r²SCAN+rVV10 with HSE06 band edges run on t-HfO2(100)/AlInAs2(100) [zincblende (110)] finished: VBO (HfO2 relative to AlInAs2) = -4.03 eV, CBO (HfO2 relative to AlInAs2) = 0.874 eV
r²SCAN+rVV10 with HSE06 band edges run on Pm-3m RbMnF3(100) on F-43m CuI(100) finished: VBO (RbMnF3 relative to CuI) = -1.20 eV, CBO (RbMnF3 relative to CuI) = 1.73 eV
r²SCAN+rVV10 with HSE06 band edges run on Cmc21 Bi2SiO5(100) on Cmc21 Bi2GeO5(100), fit 3 finished: VBO (Bi2SiO5 relative to Bi2GeO5) = 0.152 eV, CBO (Bi2SiO5 relative to Bi2GeO5) = 0.357 eV
r²SCAN+rVV10 with HSE06 band edges run on CaO(100)/InPO4(010) finished: VBO (CaO relative to InPO4) = 2.35 eV, CBO (CaO relative to InPO4) = 3.13 eV
r²SCAN+rVV10 with HSE06 band edges run on Fm-3m NaBr(100) on F-43m ZnSe(110) finished: VBO (NaBr relative to ZnSe) = -1.45 eV, CBO (NaBr relative to ZnSe) = 1.54 eV
r²SCAN+rVV10 with HSE06 band edges run on InN(10-10)/LaSb5O12(10-11) finished: VBO (InN relative to LaSb5O12) = 0.614 eV, CBO (InN relative to LaSb5O12) = -3.41 eV
r²SCAN+rVV10 with HSE06 band edges run on KCl(110)/Cu3NbSe4(110) finished: VBO (KCl relative to Cu3NbSe4) = -2.52 eV, CBO (KCl relative to Cu3NbSe4) = 1.93 eV
r²SCAN+rVV10 with HSE06 band edges run on P-43m Cu3VSe4(100) on I-42d CaGeN2(001) finished: VBO (Cu3VSe4 relative to CaGeN2) = 0.393 eV, CBO (Cu3VSe4 relative to CaGeN2) = -1.92 eV
r²SCAN+rVV10 with HSE06 band edges run on Na3AgO2(110)/monoclinic Ga2O3(100) finished: VBO (Na3AgO2 relative to Ga2O3) = 2.51 eV, CBO (Na3AgO2 relative to Ga2O3) = 0.640 eV
r²SCAN+rVV10 with HSE06 band edges run on BeO(0001)A/MnTiO3(0001), coincidence cell 2 finished: VBO (BeO relative to MnTiO3) = -0.519 eV, CBO (BeO relative to MnTiO3) = 5.72 eV
r²SCAN+rVV10 with HSE06 band edges run on LiCl(100)/Ca4Sb2O(001) finished: VBO (LiCl relative to Ca4Sb2O) = -4.41 eV, CBO (LiCl relative to Ca4Sb2O) = 2.12 eV
r²SCAN+rVV10 with HSE06 band edges run on I-42d ZnGeAs2(110) on Cmcm Sr2Ta2O7(010) finished: VBO (ZnGeAs2 relative to Sr2Ta2O7) = 3.82 eV, CBO (ZnGeAs2 relative to Sr2Ta2O7) = 0.485 eV